{"compound": "Ag4CuNiIn2", "space_group": "No. 25", "method": "PW91", "D(E) averaged from about 0.2 eV below to about 0.2 eV above E_F [states/eV per atom]": 0.399}